Computed values

| Crystal | Symmetry | Case | Theory | Remark | Result |
|---|---|---|---|---|---|
| Na2FrAsTe4 | I-42m | - | r2SCAN | without LO-TO splitting | highest zone-center phonon frequency 230 cm⁻¹ |
| HfS2 | R-3m | at 0.5 GPa | rev-vdW-DF2 | - | calculated smallest direct gap 1.899 eV |
| GaAg2Ca3 | Cmmm | - | PBEsol | - | bulk modulus 43 GPa |
| Zr2S | P63/mmc | -0.75% uniaxial strain along [0001] | HSE06 | - | calculated band gap 0.0 eV |
| gallium vanadate | F-43m | - | LAK | doubtful | mean electron effective mass 5.85 electron masses |
| AsSeI | P3m1 | - | rev-vdW-DF2 | - | lowest optical phonon at the zone centre (negative if imaginary) 79.90 cm⁻¹; lattice thermal conductivity across the c axis at 300 K 3.659 W/(m K) |
| Mg3La3AlGa2Si3 | C2 | - | PBEsol | - | volume 23 Å³ per atom |
| MoHfTe4 | P2 | - | PBEsol+DMFT | - | largest lasting moment of a d shell in the paramagnet 0.380 μB; largest instantaneous moment of a d shell 1.848 μB; mass enhancement of the quasiparticles 1.171 |
| antifluorite dimagnesium carbide | - | (001)-plane biaxial strain: -1.5% | r2SCAN+D4 | without LO-TO splitting | highest zone-center phonon frequency 445 cm⁻¹ |
| Nb2Ge3 | I4/mmm | lattice parameters set to W2Ge3 values | HSE06 | - | density of states within about 0.2 eV of the Fermi level 0.388 states/eV per atom |
| CaMg3 | I4/mmm | - | r2SCAN | - | resistivity at 300 K 11 μΩ cm |
| germanium tetrafluoride | I-43m | - | PBEsol+D3 | - | lowest optical phonon at the zone centre (negative if imaginary) 137.2 cm⁻¹ |
| Li3PSSe3 | Cm | - | PBEsol | without LO-TO splitting | highest zone-center phonon frequency 508 cm⁻¹ |
| AgSr2 | Pnnm | at a pressure of 2 GPa | r2SCAN | - | volume 40 Å³ per atom |
| B4PAs2Sb | Pmm2 | - | PET-OMAD-S (machine-learned potential) | - | volume 14 Å³ per atom |
| PtSn2S3Se3 | P3m1 | uniaxial [0001] strain of +1.2% | HISS | - | calculated smallest direct gap 2.115 eV |
| VSi2C3 | P3m1 | - | PBEsol | - | volume 11 Å³ per atom |
| VTi5C3N3 | P3m1 | - | SG4 | - | volume 9 Å³ per atom |
| C15 Co2Yb | - | - | PBEsol | - | largest spin moment on one atom 1.362 μB |
| Ga4Mo2TiHf5 | Cm | - | PBEsol | - | density of states within about 0.4 eV of the Fermi level 0.464 states/eV per atom; shear modulus (Hill average) 65.59 GPa; Young's modulus (Hill average) 171.0 GPa; highest zone-centre vibration of the computed cell 250.3 cm⁻¹; energy of mixing from Ti3MoGa2 and Hf3MoGa2 in the Cmmm structure 20.61 meV/atom; Poisson's ratio (Hill average) 0.303 |
| Ga5InB2As8 | R3m | - | r2SCAN | without LO-TO splitting | highest zone-center phonon frequency 625 cm⁻¹ |
| SnSbO2I | I4mm | - | mTASK | - | hole mass (harmonic mean over directions) 0.819 m_e |
| AlMo3 | Cmcm | - | SevenNet-l3i5 (machine-learned potential) | - | volume 16 Å³ per atom |
| MgZnSn2Se3Te | Cm | - | PBEsol | doubtful | mean electronic relative permittivity 15.75; long-wavelength refractive index (mean over directions) 3.969 |